Ca2Ir4ZnGa3 (space group P-4m2) | r2SCAN | Im ε_inter at ħω = 3 eV 12 | Im ε_inter at ħω = 5 eV 4.8